{"compound": "NaGaH4 (sodium tetrahydridogallate)", "space_group": "F-43m, #216", "method": "r²SCAN+D4", "hole mass (harmonic mean over directions) [m_e]": 0.805}
{"compound": "MgZn3Se4", "space_group": "Amm2, #38", "method": "HLE17", "hole mass (harmonic mean over directions) [m_e]": 0.686}
{"compound": "CsKAuAs", "space_group": "Ama2, #40", "method": "r²SCAN+SOC", "remark": "doubtful", "hole mass (harmonic mean over directions) [m_e]": 3.163}
{"compound": "MgLaNS", "space_group": "P4/mmm, #123", "method": "LAK", "remark": "doubtful", "hole mass (harmonic mean over directions) [m_e]": 0.598}